formula, case, functional, remark, result
the gas-phase dissociative electron attachment e⁻ + InH2(NHMe) → InH(NHMe) + H⁻, -, ωB97M-V//ωB97X-D3(BJ), not checked against measurements, thermochemical threshold energy at 0 K 2.34 eV
gaseous GaMe(OAc), name: (acetato)(methyl)gallium, r²SCAN-D4//ωB97X-D3(BJ), not checked against measurements, vertical ionization energy 7.65 eV; adiabatic ionization energy 6.44 eV; vertical electron affinity 0.80 eV; adiabatic electron affinity 1.37 eV; anion vertical detachment energy 1.98 eV
clean Mo(110) surface, "inhibitor layer of pivalic acid (bound by tBuCOOH → C5H9O* + O* + ½ H2), 1.54 nm² supercell, coverage of 0.7 molecules/nm²", r²SCAN+rVV10, the first product reacted further, work function 4.33 eV
amorphous Si4O5N2 with one added Mo atom, "q = 0, average of the lowest-energy sites of the cells", DFT (r2SCAN), a learned potential made the glass, Bader charge of Mo 0.89 e; net spin moment 4 μB
initially clean α-MoO3(010) surface with 7.0 O atoms per nm² each replaced by 2 F, simulation cell with a 1.29 nm² cross-section parallel to the surface, r²SCAN+rVV10, "a rebuilt layer, which a real surface needn't reach; the slab may be too thin", highest occupied level of the slab's upper half (relative to vacuum) -8.19 eV; lowest unoccupied level of the slab's upper half (relative to vacuum) -5.79 eV
clean W(110) surface, "reaction [C2H3O2]* + MoOF4 → F* + [C2H3O2]MoOF3* at a full inhibitor layer of acetic acid (bound by AcOH → C2H3O2* + ½ H2; 7.4 per nm²), 10 Pa gas pressure, 1.48 nm² cell", transition-state theory on optB88-vdW//r²SCAN+rVV10, "not checked against measurements; a higher saddle may lie on the way; each molecule is taken to wait as the bound ion; from a constrained structure, not a true saddle; the adsorbed precursor is ionized, so this holds only at about one per cell; the product can fall back, so it assumes a further step that takes 1 s; with estimated vibrations", "log10 of the net rate per site in s⁻¹, ignoring competing reactions (250 °C) -16.5; log10 of the net rate per site in s⁻¹, ignoring competing reactions (400 °C) -15.3; log10 of the net rate per site in s⁻¹, ignoring competing reactions (550 °C) -15.0"
α-cristobalite SiO2(101) with 4.9 Q3 silanols per nm², "etch step (*CH2)(*O)2SiF + H(g) → (*O)2SiHF + *CH2• (H• breaking the Si-C back bond, from the Si side; CH2 in place of one of the site's O neighbours), simulation cell with a 1.63 nm² cross-section parallel to the surface", HSE06-D3(BJ)//r²SCAN+rVV10, this method missed its lab check on barriers; semilocal DFT tends to lower or remove radicals' barriers, activation barrier (from the adsorbed state) 0.93 eV; transition-state energy (relative to the separated reactants) 0.90 eV; reverse barrier 0.40 eV; overall barrier (largest rise from any state to a later one) 0.93 eV
amorphous indium gallium zinc oxide with an atomic ratio of In:Ga:Zn = 2:1:3, "O vacancy (charge +1; the missing O was bonded to 2 In, 1 Ga and 1 Zn; nearest metals In at 2.4 Å, In at 2.4 Å, Zn at 2.5 Å, Ga at 2.7 Å and Ga at 3.2 Å)", HSE06 on r²SCAN geometries, not checked against measurements; a learned potential made the glass; it may ionize in a larger cell; this form is never the stable one in HSE06, "standard deviation of the whole ESR pattern from In, Ga and H hyperfine splittings 192.6 mT; standard deviation of the whole ESR pattern from In, Ga and H hyperfine splittings (without the nucleus that adds most) 38.7 mT; participation ratio of the spin (as a share of a cell of about 160 atoms) 0.054"
the gas-phase dissociative electron attachment e⁻ + MoF4Cl → MoF3Cl⁻ + F, -, PBE0-D3(BJ)//ωB97X-D3(BJ), not checked against measurements, thermochemical threshold energy at 0 K 1.41 eV
amorphous In-Ga-Zn oxide (In:Ga:Zn = 2:3:1), "Ga atom (bonded to 4 O and 1 H; to 5 O without the defect; 1.92 Å from the defect) at interstitial H (charge -1; as H on metal; nearest metals Ga at 1.5 Å, Ga at 1.9 Å, Ga at 3.1 Å, Ga at 3.6 Å and In at 3.8 Å)", DFT (r2SCAN), such values missed their lab check; a learned potential made the glass; usually not the lowest form at this charge; includes a lasting rearrangement of the glass, quadrupole coupling C_Q of ⁷¹Ga -26.2 MHz; field-gradient asymmetry η 0.18
amorphous In-Ga-Zn oxide (In:Ga:Zn = 5:1:3), "O atom (bonded to 1 In and 2 Ga; 2.95 Å from the defect) at an O vacancy holding one H (charge -1; as H on metal; the missing O was bonded to 2 In, 1 Ga and 1 Zn; nearest metals Ga at 2.0 Å, In at 2.2 Å, In at 2.2 Å, Zn at 2.3 Å and In at 3.4 Å)", HSE06 on r²SCAN geometries, "such values missed their lab check; a learned potential made the glass; it may ionize in a larger cell; metals trap two of the electrons, and in HSE06 such forms are almost never as stable as charge +1", quadrupole coupling C_Q of ¹⁷O 5.77 MHz
am-InGaZnO4, "O atom (bonded to 1 In and 2 Zn; 3.06 Å from the defect) at an O vacancy (charge 0; the missing O was bonded to 3 In and 1 Ga; nearest metals In at 1.5 Å, In at 2.1 Å, Ga at 2.5 Å, In at 2.8 Å and Ga at 3.5 Å)", DFT (r2SCAN), not checked against measurements; a learned potential made the glass; with the core hole its sign may differ, initial-state O 1s binding-energy shift (relative to its element's mean in the defect-free film) -0.50 eV; initial-state O 1s binding-energy shift (relative to the same atom without the defect) 0.22 eV
beta-trisilicon tetranitride, "cadmium incorporated on the silicon sublattice, charge -2, atom: Si with 4 N at 1.63 to 1.76 Å, 3.0 Å from the defect", r²SCAN ΔSCF, such values missed their lab check; the frozen core may make Si's shifts 10 to 20% too large, core-level Si 2p binding-energy shift (relative to the perfect crystal) -1.49 eV; initial-state part of the Si 2p shift (relative to the perfect crystal) -1.48 eV; final-state (screening) part of the Si 2p shift (relative to the perfect crystal) -0.01 eV
amorphous indium zinc oxide with an atomic In:Zn ratio of 1:3, "O atom (bonded to 4 Zn at 1.97 to 2.09 Å), melt-quench model no. 4, without defects", HSE06 on r²SCAN geometries, such values missed their lab check; a learned potential made the glass, quadrupole coupling C_Q of ¹⁷O -2.26 MHz
gas-phase dissociative electron attachment e⁻ + Me-amd → CH3NC(CH3)N + CH3⁻, "parent molecule: the neutral radical of the N,N'-dimethylacetamidinato ligand", ωB97M-V//ωB97X-D3(BJ), not checked against measurements, thermochemical threshold energy at 0 K 3.11 eV
"aqueous conversion of [Mn(SO4)(H2O)5] (octahedral, sextet, ligand bound by 1 sulfuryl O) to [Mn(SO4)(H2O)4] (octahedral, sextet, ligand bound by 2 sulfuryl O)", "balanced by liquid water; ligand, in any protonation state: sulfate", LC-ωPBE-D3(BJ)/SMD//B3LYP-D4 with no outer waters, not checked against measurements, standard Gibbs energy change at 25 °C 5.9 kJ/mol